harmonic transition-state theory on RPBE//rev-vdW-DF2 run on C2H2* dissociation to CHC* + H* over O-precovered (13.7 nm⁻²), Al-terminated θ-CuAl2(001), supercell area of 1.46 nm² (remark: the surface itself rearranges; the layer rearranges into a lower form than its reference; the layer has a lower arrangement that the search missed; counts from the reactant's rearranged layer; may include a further rebuilding of the surface) finished: base-10 logarithm of the per-site reverse rate constant in s⁻¹ at 300 °C and unit coverages = -13.9
harmonic transition-state theory on RPBE//rev-vdW-DF2 run on NH3* + O* → NH2* + OH* on W(110) finished: base-10 logarithm of the per-site reverse rate constant in s⁻¹ at 300 °C and unit coverages = 9.1
harmonic transition-state theory on RPBE//rev-vdW-DF2 run on cyclo[CH2CH2CH2CH2CH2CH2]* → cyclo[CH2CH2CH2CH2CH2CH]* + H* on Ru/Si-terminated CsCl-type RuSi(110) finished: base-10 logarithm of the per-site reverse rate constant in s⁻¹ at 300 °C and unit coverages = 9.5, common logarithm of the reaction probability per molecule striking the surface from the gas at 300 °C = -17.2
harmonic transition-state theory on r2SCAN+rVV10//rev-vdW-DF2 run on I-transfer step from adsorbed BH2I to the Mo(111) surface, BH2I* → BH2* + I* (remark: the same calculation in rev-vdW-DF2 missed its lab check on barriers; no saddle was found on the path; a reactant or product has no intact minimum) finished: base-10 logarithm of the per-site reverse rate constant in s⁻¹ at 300 °C and unit coverages = -23.1
harmonic transition-state theory on RPBE//rev-vdW-DF2 run on the reaction Al(C2H5)2* + Ti(CH3)Cl3* → Al(C2H5)2Cl* + Ti(CH3)Cl2* on Al-terminated γ-TiAl(110) (remark: may include the slab's own magnetism; a reactant or product has no intact minimum) finished: base-10 logarithm of the per-site reverse rate constant in s⁻¹ at 300 °C and unit coverages = 7.4
harmonic transition-state theory on r2SCAN+rVV10//rev-vdW-DF2 run on reaction Mo((CH3)3CN)(NH3)* → Mo((CH3)3CNH)(NH2)* on Mo/N-terminated β-Mo2N(001) (remark: the same calculation in rev-vdW-DF2 missed its lab check on barriers; the program warned about an electronic state) finished: log10 of the reverse rate constant in s⁻¹ at 300 °C = -5.1
harmonic transition-state theory on RPBE//rev-vdW-DF2 run on reaction Pt(MeCp)(CH3)2* → Pt(CH3)2* + (MeCp)* on Si-terminated PtSi(011) (axes b < a < c) (remark: a pose with a barely broken bond is lower; the barrier may be far too high, as the path may not begin at the reactant's lowest pose) finished: base-10 logarithm of the per-site reverse rate constant in s⁻¹ at 300 °C and unit coverages = -1.4
harmonic transition-state theory on rev-vdW-DF2 run on cyclo[CH(SiI2)CHCHCHCH](ads) → C5H5(ads) + SiI2(ads) over Co/Si-terminated CoSi (100) (remark: this method missed its lab check on barriers; the barrier may be far too high, as the path may not begin at the reactant's lowest pose) finished: base-10 logarithm of the per-site reverse rate constant in s⁻¹ at 300 °C and unit coverages = 4.3